[HSE06//r2SCAN+rVV10] amorphous HfO2 with a starting OH coverage of 6.7 nm⁻² and an adsorbed HCl loading of 0.8 nm⁻², removal of one surface atom as H2O(g), cell area 1.20 nm² (remark: not checked against measurements; a rebuilt layer, which a real surface needn't reach; an upper bound; one patch of a glass that a learned potential made): E_removal (easiest site found, any ligands from the surface) = 1.29 eV
[PBE0-D3(BJ)/SMD//B3LYP-D4] the aqueous cleavage of the Ge-O bond of GeF3-OGe(OH)3 (a cluster model of GeO2) by H3PO4, 3 further explicit waters, etchant at 1 mol/L, associative path (remark: this method missed its lab check; the change with temperature is unreliable): log10 k (Eyring, per bond, k in s⁻¹, 80 °C, 1 M etchant) = 6.0, log10 k (Eyring, per bond, k in s⁻¹, 160 °C, 1 M etchant) = 7.2